Simulation summary

AsMgNi5 (space group #123)
functional: r2SCAN
E_form: -0.15 eV/atom

Ge2LaMnTi (space group #119)
functional: optB88-vdW
remark: doubtful: it includes the strain energy of another functional's geometry
E_form: -0.55 eV/atom

Pd4Au5 (space group I4/mmm)
functional: mBEEF
remark: doubtful: it includes the strain energy of another functional's geometry
E_form: -0.10 eV/atom

ordered Hg0.25Zn0.75S0.5Se0.5 (space group #25)
functional: PET-MAD-S 1.6 (machine-learned potential)
E_form: -0.75 eV/atom

AgCuPdS4 (space group #74)
functional: MACE-MPA-0 (machine-learned potential)
E_form: -0.06 eV/atom

O10Os9 (space group #2)
functional: MS0
remark: doubtful: it includes the strain energy of another functional's geometry
E_form: -0.04 eV/atom

CuHfIn (space group #189)
functional: r2SCAN
E_form: -0.22 eV/atom

Cu3Pd2 (space group #139)
functional: BEEF-vdW
E_form: -0.12 eV/atom